DFT results

Compound, Symmetry, System, Functional, Remark, Result
vapor-phase reaction of CoCl2(TMEDA) with SiH2Cl2 to form CoHCl(TMEDA) and SiHCl3, -, tmeda: tetramethylethylenediamine, transition-state theory with Eckart tunneling on ωB97M-V//ωB97X-D3(BJ), not checked against measurements, "log₁₀ reaction probability per collision (100 °C, high-pressure limit) -16.5; log₁₀ reaction probability per collision (200 °C, high-pressure limit) -14.5; log₁₀ reaction probability per collision (300 °C, high-pressure limit) -13.2; log₁₀ reaction probability per collision (400 °C, high-pressure limit) -12.2"
H-terminated Ge(001)-(2×1) except at the reaction site, -, "reaction Ga(C2H5)2* → GaH(C2H5)* + C2H4(g) (β-hydride elimination; the group's β H atom goes to the Ga atom that bore the alkyl) at the two atoms of one dimer (Ge-Ga(C2H5)2 and Ge-H), slab model with a 2.56 nm² lateral cell", ωB97M-V//r²SCAN+rVV10, not checked against measurements, barrier height 1.55 eV; reverse activation energy from the adsorbed products 0.67 eV; overall energy barrier including desorption (largest rise from any state to a later one) 1.55 eV
zero-bias MIM junction of FE Hf0.5Zr0.5O2(111) (Pca2_1) with Ru(0001) on both sides, -, "6 cation planes thick, ordered alloy, hcp Ru strained to fit the film, abrupt single-domain model, polarization counted from cubic fluorite, with Zn in place of all the outermost cations and 1 O removed for each outermost cation at its top interface, polarized toward the top interface", LDA on r²SCAN+rVV10 geometries, the same calculation in HSE06 missed its lab check, electron injection barrier at the electrode from which the polarization points away 1.54 eV; electron Schottky barrier height with polarization pointing toward the interface 2.24 eV; hole barrier height for polarization directed away from the interface 2.42 eV; hole Schottky barrier height with polarization pointing toward the interface 1.72 eV
amorphous oxide of Ga and Zn in the atomic ratio 2:1, -, "Ga atom (with a share of the trapped electrons; neighbours O at 1.88, 1.98 and 2.03 Å; nearest metal Ga at 2.43 Å; 1.42 Å from the defect) at an O vacancy (charge 0; the missing O was bonded to 2 Ga and 1 Zn; nearest metals Ga at 1.4 Å, Ga at 1.7 Å, Zn at 2.3 Å, Ga at 3.1 Å and Ga at 3.1 Å)", r2SCAN, a learned potential made the glass, defect-induced increase in the s-electron population of the atom's sphere 0.13
surface reaction Ir(cyclo[C(CH2)CHCHCHCH])(cod)(ads) → Ir(cod)(ads) + cyclo[C(CH2)CHCHCHCH](ads) on Ir(100), -, "cod: 1,5-cyclooctadiene", r²SCAN+rVV10//rev-vdW-DF2, "this method puts whole depositions too far uphill; an adsorbate's ring lies on the surface, and has nearly left its metal", ΔrE for separately adsorbed species -0.92 eV
vapor-phase ligand-exchange reaction of Sb(N(CH3)2)3 with SiH2Cl2 to Sb(N(CH3)2)2Cl + SiH2ClN(CH3)2, -, -, transition-state theory with Eckart tunneling on PBE0-D3(BJ)//ωB97X-D3(BJ), "not checked against measurements; part of the path wasn't followed, so the barrier may be higher; a lower saddle may exist; overstated, as the saddle lies below the reactants", log10 of the high-pressure-limit rate constant (cm³ molecule⁻¹ s⁻¹) at 100 °C -17.8; log10 of the high-pressure-limit rate constant (cm³ molecule⁻¹ s⁻¹) at 200 °C -17.5; log10 of the high-pressure-limit rate constant (cm³ molecule⁻¹ s⁻¹) at 300 °C -17.3; log10 of the high-pressure-limit rate constant (cm³ molecule⁻¹ s⁻¹) at 400 °C -17.1
gas-phase oxidative addition Ru(C2H5)Cp(CO) + PH3 → RuH(C2H5)(PH2)Cp(CO), -, -, r²SCAN-D4//ωB97X-D3(BJ), the same calculation in ωB97M-V missed its lab check on transition metals' reaction enthalpies, reaction enthalpy ΔHr (298 K) -46.9 kJ/mol
cubic AlRh, "Pm-3m, no. 221", "tensile loading in the [100] direction, uniaxial stress state", r2SCAN, past the first instability in r2SCAN, tensile stress (true) at 57.5% extension 44.7 GPa; tensile stress (true) at 60% extension 44.4 GPa; tensile stress (true) at 62.5% extension 43.8 GPa
SiC, P63mc, "interstitial B at the Si core of the basal 90° Shockley partial, 4H polytype, Burgers vector 1/3⟨1-100⟩, line along ⟨11-20⟩, glide plane (0001), core structure: glide set, with the single-period reconstruction, one defect per 12.3 Å of line", dielectric-dependent r²SCAN hybrid on r²SCAN geometries, the same calculation in r2SCAN missed its lab check in Si, "Eb to the dislocation (q = +1, Eb > 0 attractive) 3.16 eV"
third transition state in the aqueous oxidation of the Si-Si bond of Si(OH)3-SiH(SiH3)2 (a cluster model of silicon) by H2O2, -, "3 further explicit waters, etchant at 1 mol/L, multistep oxidation; at this point: Si-O forms, Si-Si breaks, O-O breaks and 2 H transfers", B3LYP-D4/C-PCM, -, d(Si–Si) for the bond to the leaving group 2.462 Å; imag. freq. (abs. value) 459 cm⁻¹
pristine (110) surface of rutile TiO2, -, "ordered monolayer of the carboxylic acid C13H10O2 (R-COOH → RCOO* + H*, R = biphenyl-4-yl, H* on a surface anion)", r²SCAN+rVV10 on rev-vdW-DF2 geometries, "not checked against measurements; sensitive to the slab's thickness; a small difference, which magnifies errors", "incremental reaction energy per added molecule (2.61 → 3.49 nm⁻², negative if exothermic) -2.0 eV"
N2H4* → 2 NH2* on F-precovered Mo(321) (10.8 F/nm²), -, slab area 1.11 × 10⁻¹⁴ cm² per cell, harmonic transition-state theory on optB88-vdW//rev-vdW-DF2, the same calculation in rev-vdW-DF2 missed its lab check on clean surfaces' barriers; any barrier to entering the layer is left out, log10 of the unblocked reaction probability per gas-surface encounter at 300 °C (no blocking by the layer) 0.0
LiF (100) surface, -, "reaction Li* + F* + CH3COOH(g) → Li vacancy + Li(CH3COO)(g) + HF(g) at a top Li atom (originally bonded to 5 F), periodic surface cell, 1.18 nm² in area", RPBE//r²SCAN+rVV10, r2SCAN+rVV10 missed its lab check on which materials etch, "overall reaction energy, normalized per atom removed 2.94 eV"
reaction HCl* → Cl* + H* on Ni-terminated δ-Ni2Si(100) (axes b < a < c) precovered with 5.7 Cl per nm², -, slab area 1.05 × 10⁻¹⁴ cm² per cell, optB88-vdW//rev-vdW-DF2, not checked against measurements; an adsorbed state may be short-lived, ΔrE for separately adsorbed species -0.43 eV
reaction SiH3CH3* → CH3* + SiH3* on Co/Si-terminated CoSi(100) precovered with 3.4 CO per nm², -, slab area 1.17 × 10⁻¹⁴ cm² per cell, r²SCAN+rVV10//rev-vdW-DF2, the same calculation in rev-vdW-DF2 missed its lab check on clean surfaces' barriers; the clean surface was searched harder than the layer; the slab's lower magnetic state isn't used; the clean surface's value is doubtful, "transition-state energy relative to that on the clean surface, both referenced to the gas phase -0.01 eV"
"Ge-doped AlSb (F-43m, 5.4×10²⁰ cm⁻³, 3.12% of Sb sites substituted)", -, "ordered doping with neutral centers, lattice parameters constrained to undoped r2SCAN+rVV10 values, excluding spin-orbit coupling", r2SCAN, the same calculation in HSE06 missed its lab check, theoretical Δ(EC − EV) on doping for the host-like band edges -0.029 eV